Calculated properties

formula  space group  system  theory  remark  result
Ga in place of one Si atom 1.4 Å below the Si-terminated NiSi2(111) surface  -  -  rev-vdW-DF2  this method missed its lab check on pure metals  Ga-on-Si defect formation energy E_f (chemical potentials: gas-phase GaH₃ − 3/2 H₂ for Ga, elemental solid for Si) -1.47 eV; energy change on moving the impurity to this site from an equivalent site 4.6 Å below the surface 0.25 eV
bare, unpassivated (110) RuAl  -  Cl atom (bonded to Mo) of intact adsorbed MoCl5, adsorbate coverage of 1.00 per nm²  PBEsol ΔSCF on r2SCAN+rVV10 geometries  not checked against measurements; at best metastable, as a reacted form is lower; a charge-transfer final state, so the main line may lie higher  chemical shift of the chlorine 2p3/2 binding energy relative to chlorine bonded to hydrogen in HCl vapour, corrected by adding the work function of the adsorbate-free surface -5.37 eV
reaction CCCC* → 2 C2* on Ni-terminated δ-Ni2Si(100) (axes b < a < c)  -  -  rev-vdW-DF2  not checked against measurements  reaction energy E_rxn, non-interacting separate adsorbates -0.23 eV
dissociation of Ta(NH₃)Br₃* into Ta(NH₃)Br₂* and Br* on N-terminated ε-TaN(101̄1)  -  -  optB88-vdW//rev-vdW-DF2  this method puts whole depositions too far uphill  reaction energy E_rxn, non-interacting separate adsorbates -0.48 eV
reaction Ru(C6H6)(chd)(g) + 5 H2(g) → Ru(s) + 6 C2H4(g)  -  chd: 1,3-cyclohexadiene  r2SCAN+rVV10//rev-vdW-DF2  this method missed its lab check, putting depositions too far uphill  ΔE_elec of reaction 0.27 eV; reaction free energy at 200 °C with each gas at 1 bar -0.21 eV; reaction free energy at 300 °C with each gas at 1 bar -0.43 eV; reaction free energy at 400 °C with each gas at 1 bar -0.63 eV
amorphous In-Ga-Zn-O (In:Ga:Zn = 3:2:1)  -  O atom (bonded to 1 In, 1 Ga and 1 Zn; 3.61 Å from the defect) at interstitial H (charge +1; as a hydroxyl; nearest metals Zn at 2.4 Å, Ga at 2.5 Å, In at 2.6 Å, In at 2.9 Å and Ga at 3.0 Å)  HSE06 on r2SCAN geometries  such values missed their lab check; a learned potential made the glass  ¹⁷O NMR quadrupolar coupling parameter C_Q 4.68 MHz
low-density a-InGaZnO₄ (ρ = 5.53 g/cm³)  -  O atom (neighbours Ga at 1.88 Å (which has 4 O), Zn at 1.91 Å (5 O), In at 2.06 Å (5 O); 2.45 Å from the defect) at an O vacancy holding one H (charge -1; as H on metal; the missing O was bonded to 1 In, 1 Ga and 2 Zn; nearest metals Zn at 1.9 Å, Ga at 1.9 Å, In at 2.3 Å, Zn at 2.4 Å and Ga at 3.5 Å)  r2SCAN meta-GGA  such values missed their lab check; a learned potential made the glass; it may ionize in a larger cell; metals trap two of the electrons, and in HSE06 such forms are almost never as stable as charge +1  ¹⁷O NMR quadrupolar coupling parameter C_Q 5.98 MHz; electric field gradient asymmetry parameter 0.18
diamond cubic elemental silicon  -  complex of iron in an interstitial position and hydrogen in an interstitial position (Feᵢ–Hᵢ), charge +1, spin 1, about Cs symmetry, nucleus: Si with 4 Si at 2.34 to 2.36 Å and 1 H at 2.41 Å, 4.63 Å from the atom with the most spin  r2SCAN on HSE06 geometries  -  Voronoi atomic spin population ρ -0.010 electrons
gas-phase dissociative electron attachment e⁻ + AlCl2(hfac) → AlCl(hfac)⁻ + Cl  -  hfac: hexafluoroacetylacetonato  B2GP-PLYP-D3(BJ)//ωB97X-D3(BJ)  not checked against measurements; a ground state's spin is unsure  0 K thermochemical limit for the reaction 2.71 eV
CdTe  F-43m  in shear on (111) along [11-2], other stresses relaxed  r2SCAN meta-GGA  -  bond distance r_Cd–Te (bond with the largest elongation, shear strain 38.5%) 2.905 angstrom; bond distance r_Cd–Te (bond with the largest elongation, shear strain 42%) 2.917 angstrom; bond distance r_Cd–Te (bond with the largest elongation, shear strain 45.5%) 2.932 angstrom; bond distance r_Cd–Te (bond with the largest elongation, shear strain 49%) 2.949 angstrom; bond distance r_Cd–Te (bond with the largest elongation, shear strain 51.3%) 2.960 angstrom; bond distance r_Cd–Te (bond with the largest elongation, shear strain 52.5%) 2.967 angstrom
elemental rhodium (Rh)  Fm3̄m, No. 225  substrate-free layer, 0.44 nm thick, parallel to the (111) plane, at 300 K, for charge transport in the [101̄] direction in a slab of 2 atomic planes  PBEsol on rescaled r2SCAN geometries  not checked against measurements; the relaxation wasn't fully converged  ballistic conductance per unit width for a Fermi level shift of -0.2 eV 12.5 G₀/nm; ballistic conductance per unit width for a Fermi level shift of -0.1 eV 12.3 G₀/nm; ballistic conductance per unit width for a Fermi level shift of +0.1 eV 12.0 G₀/nm; ballistic conductance per unit width for a Fermi level shift of +0.2 eV 11.5 G₀/nm
Sr₂TiO₄:Ca (Ruddlesden-Popper structure, 4 Ca in place of Sr per 4 f.u.)  -  lowest arrangement found, stress-free, space group P-421m, the ideal Ruddlesden-Popper cell's axes a ≤ b, single domain at 0 K and fixed strain  r2SCAN+rVV10 with PBEsol's Born charges and ε∞  this method missed its lab check  secant permittivity along b between ±1 MV/cm 62.3; induced dipole moment per unit volume along b in a 1 MV/cm field 5.42 μC/cm2; Wst (1 MV/cm, E ∥ b) 2.66 J/cm³
the gas-phase reaction WO(NMe2)4 → W(O)H(NMe2)3 + MeN=CH2  -  -  ωB97M-V//PBE0-D3(BJ)  not checked against measurements  reaction enthalpy change, ΔH_rxn (298 K) 108.0 kJ mol⁻¹; Gibbs free energy of reaction at 298 K and 1 bar 54 kJ mol⁻¹; Gibbs free energy of reaction at 500 K and 1 bar 17 kJ mol⁻¹; Gibbs free energy of reaction at 700 K and 1 bar -19 kJ mol⁻¹
alpha-gallium sesquioxide  -  silicon incorporated on the gallium sublattice (SiGa), net charge +1 per defect, number density 1 x 10^20/cm^3, scattering by free charge carriers excluded  r2SCAN + T-matrix and Boltzmann transport  this method missed its lab check on dopants that give free carriers; the defect's scattering is probably a little low  κL (⊥ c, 300 K) 15.1 W/(m·K); κL ∥ c at 300 K 15.9 W/(m·K)
cubic Y2O3  Ia-3  vacancy of O next to a vacancy of O, charge +1, spin 1/2, about C2 symmetry, nucleus: O with 4 Y at 2.24 to 2.32 Å, 4.5 Å from the atom with the most spin, mean of 2 alike  HSE06 hybrid DFT  -  isotropic hyperfine interaction with the oxygen-17 nucleus -6.68 MHz; anisotropic part b of the ¹⁷O hyperfine interaction (A∥ = a_iso + 2b) -1.65 MHz; ¹⁷O CQ -0.59 MHz; asymmetry parameter η 0.86; Voronoi atomic spin population ρ 0.026 electrons; site-projected net spin of s character (PAW sphere) 0.001 electrons
the gas-phase ion-pair formation e⁻ + nPrNH2 → nPr⁺ (rearranged) + NH2⁻ + e⁻  -  parent molecule: propylamine  PBE0-D3(BJ)//ωB97X-D3(BJ)  not checked against measurements  0 K thermochemical limit for the reaction 10.16 eV